{"compound": "HfSnO4", "space_group": "P2/c", "method": "DFT-r2SCAN", "ρ [g/cm3]": 8.27, "ΔE vs. competing phases [meV per atom]": 29, "E_coh per atom [eV per atom]": 6.30}
{"compound": "PbMg8Hg8Zn15Se32", "space_group": "P-4", "method": "HSEsol", "calculated band gap Eg [eV]": 1.26}
{"compound": "LaHf3N4", "space_group": "R-3m", "method": "DFT-r2SCAN", "magnetization M [Bohr magnetons per atom]": 0.00}
{"compound": "GaAsO4", "space_group": "I-4", "system": "no spin", "experiment": "GaAsO4 (P3121): formation enthalpy -240.6 kcal/mol (298 K)", "method": "DFT-r2SCAN", "formation energy per atom [eV per atom]": -1.64}
{"compound": "YReB4", "space_group": "Pbam", "method": "r²SCAN+rVV10", "magnetization M [Bohr magnetons per atom]": 0.00}
{"compound": "NdAuAl", "space_group": "Pnma", "method": "DFT-r2SCAN", "remark": "4f levels left out", "calculated band gap Eg [eV]": 0.00}
{"compound": "cubic calcium metasilicate perovskite (221) surface", "space_group": "Pm-3m", "method": "DFT-r2SCAN", "surface formation energy [J m⁻²]": 1.24}
{"compound": "NaLaPdO3", "space_group": "C2/m", "method": "DFT-r2SCAN", "V/N [Å³/atom]": 14.2}
{"compound": "CsHoS2", "space_group": "R-3m", "method": "r²SCAN+rVV10", "formation energy per atom [eV per atom]": -2.17}
{"compound": "Zr3Pd4", "space_group": "R-3", "system": "(4-3-11) surface", "method": "r²SCAN+rVV10", "work function φ [eV]": 3.96}
{"compound": "Nd4GeSe3", "space_group": "I4/mmm", "method": "DFT-r2SCAN", "remark": "98% if the elements aren't told apart", "percentage of total facet area from the dominant form in the equilibrium morphology [%]": 66}
{"compound": "LuInO3", "space_group": "P63cm", "method": "derived from HSE06, and from the study of doping limits (r²SCAN, against HSE06's band edges)", "Fermi energy range ΔEF between the two doping limits [eV]": 3.44}